At the HSE06 on r2SCAN geometries level, an O atom (bonded to 3 In; 3.92 Å from the defect) at an O vacancy (charge 0; the missing O was bonded to 4 In; nearest metals In at 2.0 Å, In at 2.2 Å, In at 2.5 Å, In at 2.5 Å and In at 3.4 Å) in amorphous In2O3 (remark: such values missed their lab check; a learned potential made the glass; it may ionize in a larger cell) shows a quadrupole coupling C_Q of ¹⁷O of 5.42 MHz.